Calculations on Pb2PtO4 in Pbam with DFT (r2SCAN) yield a hole effective mass along the c axis of 1.5 mₑ, a hole effective mass along b of 1.6 mₑ and an a-axis hole effective mass of 2.6 mₑ.
With r2SCAN+rVV10, we obtain for C4H12Cl3CuN2 in C2/c a hole effective mass at 2° from [10−1] of 22 mₑ and a hole effective mass along b of 25 mₑ.
With r2SCAN+rVV10, we obtain for silver scandium telluride (AgScTe₂) in P2/m a hole effective mass mh* at 6° from the (100) normal of 0.18 mₑ, a hole effective mass along b of 0.31 mₑ and a mh* (6° from c) of 1.0 mₑ.
Calculations on Na2Al(CO3)(PO4) in P21/m with DFT (r2SCAN) yield a hole mass 14° off the a-axis of 19 mₑ, a hole effective mass along b of 27 mₑ and a hole effective mass at 14° from the normal to the ab plane of 29 mₑ.
Calculations on PbLaO₅N in Cm with r2SCAN+rVV10 yield a mh* (6° from c) of 1.6 mₑ, a hole effective mass along b of 1.8 mₑ and a hole effective mass mh* at 6° from the (100) normal of 14 mₑ.
With r2SCAN+U, we obtain for actinium silver cobalt oxide (Ac₃AgCo₂O₉) in Cc a hole effective mass along b of 1.3 mₑ, a hole effective mass at 9° from [101] of 1.3 mₑ and a hole effective mass at 12° from [10−1] of 2.7 mₑ.
With r2SCAN+rVV10, we obtain for cesium copper tin chloride (CsCu₂SnCl₈) in P-1 a hole effective mass along [10−1] of 1.3 mₑ and a mh* (27° from b*) of 35 mₑ.
With r2SCAN+rVV10, we obtain for potassium barium uranium selenide (K₂BaUSe₄) in P2/m a hole effective mass along b of 0.76 mₑ and a hole mass 6° off the a-axis of 15 mₑ.